Calculated properties

Task: estimate the DFT-r2SCAN result for Au-197 Moessbauer spectrometry of AuIrS2 (#194).
Answer: Au quadrupole splitting -5.26 mm/s, principal component of the electric field gradient at the gold site -49.6 ×10²¹ V/m² and quadrupole asymmetry parameter for gold 0.00

Task: estimate the DFT-r2SCAN result for DyCoSn (#62).
Answer: Néel temperature T_N with the 4f magnetic moments neglected 225 K, T_MF (4f moments excluded) 349 K and Weiss constant θ without 4f-electron moments -92 K

Q: What does r²SCAN shifted to the HSE06 gap give for LiBa3Ir2O9 (P63/mmc)?
A: The absorption coefficient at 589 nm from direct transitions is 2.9 per μm.

Task: estimate the r²SCAN+rVV10 shifted to the HSE06 gap result for Cs5N2I4 (#10).
Answer: Δn at 589 nm 0.142 and direct absorption edge (α = 1 μm⁻¹) 2.23 eV

Task: estimate the r²SCAN with HSE06 band edges result for Cl_O in hexagonal perovskite Ba5Ta4O15 (site 6i at 0.16 0.84 0.39, in the growth that favours it most) (remark: further charges may be stable).
Answer: charge-state +1 formation energy (E_F at the VB maximum) -1.96 eV

Q: What does r²SCAN + SOC give for V12FeAl3 (Pmmm)?
A: The Fe orbital magnetic moment (spin quantization axis along a) is 0.033 Bohr magnetons and the Fe orbital magnetic moment (spin quantization axis along c) is 0.035 Bohr magnetons.

Task: estimate the DFT-HSE06 result for Te_Ge in α-germanium monotelluride (remark: further charges may be stable).
Answer: (2+/0) thermodynamic transition level above the valence band edge 0.20 eV and (2+/0) thermodynamic transition level below the conduction band edge 0.53 eV

Q: What does r²SCAN with HSE06 band edges give for Nb_Bi in bismuth niobate (#2) (site 2i at 0.22 0.17 0.13, in the growth that favours it most)?
A: The energy of defect formation with the Fermi level at the gap centre is -0.06 eV.

Q: What does r²SCAN+U shifted to the HSE06 gap give for CaMo2O2(PO4)2 (C2/c)?
A: The absorption coefficient at 589 nm from direct transitions is 31 per μm.

Task: estimate the DFT-r2SCAN result for the 197Au Mössbauer spectrum of La8NiAu2 (C2/m).
Answer: Au quadrupole splitting 2.19 mm/s, principal component of the electric field gradient at the gold site 20.3 ×10²¹ V/m² and quadrupole asymmetry parameter for gold 0.36

Q: What does DFT-r2SCAN give for Sr2AuZn2 (#12)?
A: The principal component of the electric field gradient at the gold site is 23.7 ×10²¹ V/m², the quadrupole asymmetry parameter for gold is 0.16, the magnitude of the Au quadrupole coupling constant is 314 MHz and the highest zero-field quadrupole resonance frequency of the Au nuclei is 158 MHz.

Q: What does DFT-r2SCAN give for gallium metaphosphate (#14) (at 600 K)?
A: The single-grain lattice thermal conductivity κ_l (a axis, 100 nm grain) is 1.5 W m-1 K-1 and the grain-interior phonon thermal conductivity parallel to c at 100 nm grain size is 1.7 W m-1 K-1.

Task: estimate the DFT-HSE06 result for V_Sn in RhSnS (#14) (remark: further charges may be stable).
Answer: (0/−) thermodynamic transition level above the valence band edge 0.13 eV and (0/−) thermodynamic transition level below the conduction band edge 0.42 eV

Q: What does DFT-r2SCAN give for cesium indium pyrophosphate (#14) (at 300 K)?
A: The heat-carrier mean free path (median) is 3.1 nm and the median phonon lifetime (heat-carrying modes) is 2.4 ps.

Q: What does r²SCAN+rVV10 give for Ag2HgSnSe2S2 (#5)?
A: The principal component of the electric field gradient at the mercury site is 14.1 ×10²¹ V/m², the quadrupole asymmetry parameter for mercury is 0.68, the magnitude of the Hg quadrupole coupling constant is 132 MHz and the highest zero-field quadrupole resonance frequency of the Hg nuclei is 70.8 MHz.

Task: estimate the r²SCAN + SOC result for Sr2Mg2As3 (#12) (remark: The undoped crystal's own electrons and holes change the coefficient by 10 μV/K or more up to 10¹⁸ per cm³ at 600 K and up to 10¹⁹ at 900 K, and the second set's often at heavier doping and lower temperature too. Those values hang on the gap, and on giving electrons and holes the same relaxation time. r2SCAN usually makes a gap too narrow. HSE06 gives these bands a gap of 1.00 eV).
Answer: σ_3/τ (undoped, 300 K) 8.7e-07 ×10¹⁸ per Ω m s

Task: estimate the DFT-r2SCAN result for SrPtN (P42/mmc).
Answer: VLT (10 nm film) 63 %

Task: estimate the r²SCAN+U result for Ce5Nb2O12 (C2/m).
Answer: mean atoms-in-molecules (AIM) charge on Ce 2.16 e, mean atoms-in-molecules (AIM) charge on Nb 2.60 e and mean atoms-in-molecules (AIM) charge on O -1.33 e

Q: What does r²SCAN+rVV10 give for Sr5P3 (#12)?
A: The magnetic moment is 0.0 Bohr magnetons per atom.

Q: What does DFT-r2SCAN give for Ca2PtCuAl4 (#38)?
A: The principal component of the electric field gradient at the platinum site is 13.6 ×10²¹ V/m², the quadrupole asymmetry parameter for platinum is 0.72 and the quadrupole asymmetry parameter for copper is 0.18.

Q: What does r²SCAN+rVV10 with HSE06 band edges give for O_N in C12H16CaK2N12O16 (#12) (site 4g at 0 0.15 0, in equilibrium with the phases into which the crystal would decompose)?
A: The charge-state +1 formation energy (E_F at the VB maximum) is -1.51 eV.

Task: estimate the DFT-r2SCAN result for Ti4AuC2Sb (#187).
Answer: principal component of the electric field gradient at the gold site -35.4 ×10²¹ V/m², quadrupole asymmetry parameter for gold 0.00, magnitude of the Au quadrupole coupling constant 468 MHz, highest zero-field quadrupole resonance frequency of the Au nuclei 234 MHz and principal component of the electric field gradient at the carbon site 0.07 ×10²¹ V/m²

Task: estimate the HSE06 + SOC result for Cu2O3 (Fdd2).
Answer: intrinsic σ/τ along the a axis at 900 K 0.0025 ×10¹⁸ per Ω m s, undoped electrical conductivity over relaxation time along the b axis at 900 K 0.0013 ×10¹⁸ per Ω m s and intrinsic electrical conductivity in the c direction divided by the relaxation time at 900 K 0.0022 ×10¹⁸ per Ω m s

Q: What does DFT-HSE06 give for a nearest-neighbor V_O–V_O pair in β-gallia (#12) (remark: v_O–v_O(+4) is lower with its parts further apart)?
A: The E_b for Fermi level at the host's own trapped hole's level (positive means attraction) is -1.08 eV.

Q: What does r²SCAN+rVV10 give for RbAuGeSe3 (C2/m)?
A: The principal component of the electric field gradient at the gold site is -51.0 ×10²¹ V/m² and the quadrupole asymmetry parameter for gold is 0.03.

Task: estimate the DFT-HSE06 result for LuPu2O6 (#71).
Answer: theoretical energy band gap 0.8 eV

Task: estimate the r²SCAN shifted to the HSE06 gap result for Na3Ir2O6 (#148).
Answer: absorption coefficient at 589 nm from direct transitions 34 per μm

Task: estimate the HSE06 + SOC result for BaCaMgSb2 (#36).
Answer: thermoelectric power of the undoped crystal parallel to the b axis at 900 K 7 uV/K

Q: What does DFT-r2SCAN give for WCo4Ni15 (#123)?
A: The mean Bader atomic volume of tungsten is 13.0 Å³, the mean Bader atomic volume of cobalt is 10.5 Å³ and the mean Bader atomic volume of nickel is 10.8 Å³.

Task: estimate the r²SCAN + SOC result for V6Cr5Fe (#71).
Answer: orbital magnetic moment of iron with spins along the b axis 0.037 Bohr magnetons and Fe orbital magnetic moment (spin quantization axis along a) 0.037 Bohr magnetons

Q: What does DFT-r2SCAN give for Sc9Mg5Ni4 (#123)?
A: The mean atoms-in-molecules (AIM) charge on Mg is 0.06 e.

Task: estimate the r²SCAN + SOC result for TiTa2Cr (#123).
Answer: Cr orbital magnetic moment (spin quantization axis along c) -0.014 Bohr magnetons and Cr orbital magnetic moment (spin quantization axis along a) -0.029 Bohr magnetons